DFT results

| Crystal | Symmetry | Functional | Enthalpy of formation [eV per atom] |
|---|---|---|---|
| ordered Bi$_{2}$Se$_{0.5}$Te$_{2.5}$ | No. 10 | r2SCAN+D4 | -0.3 |
| Pd$_{2}$Au$_{7}$CuSn$_{6}$ | No. 6 | DFT-PBEsol | -0.2 |